Calculated properties

When Pr4O4Se3 (Amm2) is calculated with DFT-r2SCAN, the hole mass along the a-axis is 0.37 m₀, the hole effective mass along [010] is 0.63 m₀ and the effective mass of holes in the c direction is 3.9 m₀.
When Cs3Rb4NaBr8 (R-3m) is calculated with r2SCAN+rVV10, the m_h* (ab plane) is 3.7 m₀ and the effective mass of holes in the c direction is 3.8 m₀.
When RbLaCdCl6 (P-31c) is calculated with r2SCAN+rVV10, the m_h* (ab plane) is 17 m₀ and the effective mass of holes in the c direction is 25 m₀.
We ran r2SCAN+rVV10 on K2GaAs2 (P2_1/c) and found that its hole effective mass along [010] is 1.0 m₀, its hole effective mass m_h* at 9° from [100] is 3.2 m₀ and its m_h* (9° from c*) is 6.0 m₀.
When KCaIBr2 (Cmcm) is calculated with r2SCAN+rVV10, the hole mass along the a-axis is 0.46 m₀ and the effective mass of holes in the c direction is 3.9 m₀.
We ran DFT-r2SCAN on ZnAs2O4 (P42/mbc) and found that its m_h* (ab plane) is 2.4 m₀ and its effective mass of holes in the c direction is 1.3 m₀.
When BaNb2O4 (Pbcm) is calculated with DFT-r2SCAN, the hole mass along the a-axis is 0.57 m₀, the hole effective mass along [010] is 0.63 m₀ and the effective mass of holes in the c direction is 0.63 m₀.
When BaNdInO4 (P2_1/c) is calculated with DFT-r2SCAN, the effective mass of holes at 2° to the c-axis is 1.2 m₀, the hole effective mass along [010] is 1.6 m₀ and the hole effective mass at 2° from the a* axis is 6.5 m₀.
When PbZrO3 (Imma) is calculated with DFT-r2SCAN, the hole mass along the a-axis is 0.73 m₀, the hole effective mass along [010] is 0.95 m₀ and the effective mass of holes in the c direction is 1.0 m₀.
We ran DFT-r2SCAN on Na5AuAs2 (R-3m) and found that its m_h* (ab plane) is 0.89 m₀ and its effective mass of holes in the c direction is 0.96 m₀.
We ran DFT-r2SCAN on Ba2(OH)2BrCl (P3m1) and found that its m_h* (ab plane) is 5.4 m₀.
We ran DFT-r2SCAN on CaGd2O4 (Cmcm) and found that its effective mass of holes in the c direction is 0.85 m₀, its hole mass along the a-axis is 10 m₀ and its hole effective mass along [010] is 14 m₀.
When K2PdBr4F2 (C2/m) is calculated with r2SCAN+rVV10, the hole effective mass along [010] is 0.68 m₀, the effective mass of holes in the c direction is 0.81 m₀ and the effective hole mass m_h along the reciprocal axis a* is 8.2 m₀.
When NaAuThTe3 (Cmcm) is calculated with r2SCAN+rVV10, the hole mass along the a-axis is 0.23 m₀ and the effective mass of holes in the c direction is 1.1 m₀.
When KBaMnCl5 (C2/c) is calculated with r2SCAN+U+rVV10, the hole effective mass at 4° from the a* axis is 3.6 m₀, the hole effective mass along [010] is 12 m₀ and the effective mass of holes at 4° to the c-axis is 12 m₀.
When RaTcF6 (R-3m) is calculated with DFT-r2SCAN, the m_h* (ab plane) is 13 m₀ and the effective mass of holes in the c direction is 36 m₀.
We ran r2SCAN+rVV10 on C6H16I2N2Pt (C2/c) and found that its m*_h (3° off [101]) is 4.0 m₀, its hole effective mass along [010] is 9.4 m₀ and its m*_h (13° off [10−1]) is 11 m₀.
When C8H8ClNO2 (P21) is calculated with r2SCAN+rVV10, the hole effective mass m_h* at 19° from [100] is 11 m₀, the m_h* (19° from c*) is 21 m₀ and the hole effective mass along [010] is 22 m₀.
When Rb2ThBr2Cl4 (I4/mmm) is calculated with r2SCAN+rVV10, the m_h* (ab plane) is 3.7 m₀ and the effective mass of holes in the c direction is 1.2 m₀.
We ran DFT-r2SCAN on BaCuSF (P4/nmm) and found that its m_h* (ab plane) is 0.86 m₀.
We ran r2SCAN+rVV10 on NaSr2BiS4 (Imma) and found that its hole mass along the a-axis is 0.63 m₀, its hole effective mass along [010] is 2.9 m₀ and its effective mass of holes in the c direction is 3.3 m₀.
When SmTbBr3 (C2/m) is calculated with r2SCAN+rVV10, the hole effective mass along [010] is 1.5 m₀, the hole effective mass m_h* at 2° from [100] is 2.7 m₀ and the m_h* (2° from c*) is 41 m₀.
When GeIrTe (P21) is calculated with DFT-r2SCAN, the hole effective mass along [10−1] is 0.34 m₀, the hole effective mass along [010] is 0.49 m₀ and the hole effective mass along [101] is 0.93 m₀.
When TlP4N7 (Pmn2_1) is calculated with DFT-r2SCAN, the hole mass along the a-axis is 0.93 m₀, the hole effective mass along [010] is 1.5 m₀ and the effective mass of holes in the c direction is 4.7 m₀.
When Ba2HfS4 (Pnma) is calculated with r2SCAN+rVV10, the hole effective mass along [010] is 0.60 m₀, the effective mass of holes in the c direction is 3.0 m₀ and the hole mass along the a-axis is 3.6 m₀.
When Hf2ON2 (P1) is calculated with DFT-r2SCAN, the m*_h (15° off [011]) is 2.0 m₀, the m*_h (18° off [110]) is 2.5 m₀ and the m*_h (16° off [101]) is 3.9 m₀.
When ReTcS4 (P-1) is calculated with r2SCAN+rVV10, the effective mass of holes at 15° to the c-axis is 0.89 m₀, the hole mass 19° off the (010) normal is 1.3 m₀ and the hole effective mass m_h* at 15° from [100] is 1.8 m₀.
When SrHf2F10 (C2/c) is calculated with DFT-r2SCAN, the effective mass of holes at 11° to the c-axis is 5.8 m₀, the hole effective mass at 11° from the a* axis is 32 m₀ and the hole effective mass along [010] is 34 m₀.
When Mg2SnSiAs4 (I-4) is calculated with r2SCAN+rVV10, the m_h* (ab plane) is 0.66 m₀ and the effective mass of holes in the c direction is 0.53 m₀.
We ran r2SCAN+U on Mn3TiP6Te2O24 (R3) and found that its m_h* (ab plane) is 25 m₀ and its effective mass of holes in the c direction is 6.9 m₀.
When CoFeRhO4 (P4_122) is calculated with r2SCAN+U, the m_h* (ab plane) is 2.6 m₀ and the effective mass of holes in the c direction is 4.4 m₀.
When C13H18N4O3 (C2/c) is calculated with r2SCAN+rVV10, the effective mass of holes in the c direction is 1.7 m₀.